{"compound": "Fe2PtPdNi8", "space_group": "P2/m", "system": "+3% biaxial strain in the (001) plane", "method": "PET-OMat-S (machine-learned potential)", "energy relative to the unstrained cell [meV/atom]": 20.91, "mean in-plane stress, positive in tension [GPa]": 9.236}
{"compound": "Ge2N8Si3Sn", "space_group": "Pm", "system": "+1% uniaxial strain along [001]", "method": "PBE+D3(BJ)", "energy relative to the unstrained cell [meV/atom]": 0.821, "uniaxial stress, positive in tension [GPa]": 2.215}
{"compound": "F5Li3Na2", "space_group": "I4/mmm", "system": "+3% biaxial strain in the (001) plane, other dimensions held", "method": "GGA-PBE", "energy relative to the unstrained cell [meV/atom]": 6.924, "mean in-plane stress, positive in tension [GPa]": 3.030}
{"compound": "S2Se3Zn5", "space_group": "I-4m2", "system": "+1.5% biaxial strain in the (100) plane, other dimensions held", "method": "PET-OMAD-S (machine-learned potential)", "energy relative to the unstrained cell [meV/atom]": 4.532, "mean in-plane stress, positive in tension [GPa]": 2.229}
{"compound": "GeO4Si", "space_group": "Cmmm", "system": "+2.25% shear strain between [001] and [100]", "method": "GGA-PBEsol", "energy relative to the unstrained cell [meV/atom]": 2.863, "shear stress [GPa]": 4.756}
{"compound": "BST50", "space_group": "I4mm", "system": "-1% biaxial strain in the (100) plane", "method": "rigid-ion Morse (force field)", "remark": "doubtful", "energy relative to the unstrained cell [meV/atom]": 2.797, "mean in-plane stress, positive in tension [GPa]": -3.643}
{"compound": "AuCu6InS4", "space_group": "R-3", "system": "-1.5% biaxial strain in the (10-10) plane, other dimensions held", "method": "GGA-PBEsol", "energy relative to the unstrained cell [meV/atom]": 2.716, "mean in-plane stress, positive in tension [GPa]": -1.595}
{"compound": "BiNa6Sb", "space_group": "P-6m2", "system": "+1% uniaxial strain along [0001]", "method": "revPBE", "energy relative to the unstrained cell [meV/atom]": 0.327, "uniaxial stress, positive in tension [GPa]": 0.361}